{"formula": "pyrite-type SiN2", "xc": "r2SCAN meta-GGA", "density [g/cm³]": 4.26, "decomposition energy ΔEd (compound minus competing phases) [meV atom⁻¹]": 375, "cohesive energy per atom [eV per atom]": 5.37}